Calculated properties

| formula | symmetry | functional | shortest center-to-vertex distance in the Ir coordination polyhedron [Å] | distance from Ir to its farthest first-shell neighbor [Å] |
|---|---|---|---|---|
| Mo2Ir3Co3 | Pm | r2SCAN | 2.577 | 2.773 |